rutile niobium dioxide (P4$_2$/mnm, no. 136) was studied in r²SCAN, for the best-conducting or the mean polarisation, where its lowest plasmon energy (best-conducting or mean polarization) equals 2.95 eV.

Within r²SCAN, for the best-conducting or the mean polarisation, Ta$_3$WS$_8$ (Imm2, no. 44) is found to have a lowest plasmon energy (best-conducting or mean polarization) of 1.09 eV.

Within PBEsol, for the best-conducting or the mean polarisation, Cs$_2$LiCu$_5$Se$_6$ (P4$_2$/nnm, no. 134) (wavelength: 555, thickness: 200) (remark: above a zero of ε1 at 1.92 eV that is too damped to count) is found to have a lowest plasmon energy (best-conducting or mean polarization) of 10.79 eV.

Within r²SCAN, for the best-conducting or the mean polarisation, MgCu$_4$P$_2$ (P4$_2$/mnm, no. 136) (wavelength: 633, thickness: 10) (remark: above a zero of ε1 at 0.93 eV that is too damped to count) is found to have a lowest plasmon energy (best-conducting or mean polarization) of 17.35 eV.

Within r²SCAN, for the best-conducting or the mean polarisation, La$_2$AcPo$_3$ (P-3m1, no. 164) (remark: above a zero of ε1 at 1.99 eV that is too damped to count) is found to have a lowest plasmon energy (best-conducting or mean polarization) of 10.17 eV.

Within r²SCAN+rVV10, for the best-conducting or the mean polarisation, Y2MnTe7 (Cmcm) (wavelength: 633, thickness: 10) is found to have a lowest plasmon energy (best-conducting or mean polarization) of 2.20 eV.

Within r²SCAN, for the best-conducting or the mean polarisation, La$_3$ZnN$_2$ (P6$_3$/mmc, no. 194) (wavelength: 633, thickness: 10) (remark: above a zero of ε1 at 1.06 eV that is too damped to count) is found to have a lowest plasmon energy (best-conducting or mean polarization) of 11.65 eV.

Within r²SCAN, for the best-conducting or the mean polarisation, MgCuSn (Pnma, no. 62) (remark: above a zero of ε1 at 1.81 eV that is too damped to count) is found to have a lowest plasmon energy (best-conducting or mean polarization) of 13.57 eV.

Ga (gallium) (P4$_2$/mnm, no. 136) was studied in r²SCAN, for the best-conducting or the mean polarisation, where its lowest plasmon energy (best-conducting or mean polarization) equals 12.78 eV.

Ca$_2$SmRh (P3m1, no. 156) was studied in r²SCAN, for the best-conducting or the mean polarisation (remark: above a zero of ε1 at 1.19 eV that is too damped to count), where its lowest plasmon energy (best-conducting or mean polarization) equals 10.25 eV.

BaMg$_4$Cd$_2$ (P4$_2$/mnm, no. 136) was studied in r²SCAN, for the best-conducting or the mean polarisation, where its lowest plasmon energy (best-conducting or mean polarization) equals 8.81 eV.

Within r²SCAN, for the best-conducting or the mean polarisation, Al$_2$H (P4$_2$/mnm, no. 136) is found to have a lowest plasmon energy (best-conducting or mean polarization) of 16.72 eV.

Within r²SCAN+rVV10, for the best-conducting or the mean polarisation, SrLa3Te4 (Pm-3m) (remark: above a zero of ε1 at 1.81 eV that is too damped to count) is found to have a lowest plasmon energy (best-conducting or mean polarization) of 10.32 eV.

Within r²SCAN, for the best-conducting or the mean polarisation, K7PuB48 (Pm-3m) (wavelength: 555, thickness: 200) is found to have a lowest plasmon energy (best-conducting or mean polarization) of 1.91 eV.

RbBa3O2 (Pmmn) was studied in r²SCAN, for the best-conducting or the mean polarisation, where its lowest plasmon energy (best-conducting or mean polarization) equals 2.51 eV.

IrB (iridium monoboride) (P-6m2, no. 187) was studied in r²SCAN, for the best-conducting or the mean polarisation (remark: above a zero of ε1 at 3.98 eV that is too damped to count), where its lowest plasmon energy (best-conducting or mean polarization) equals 13.04 eV.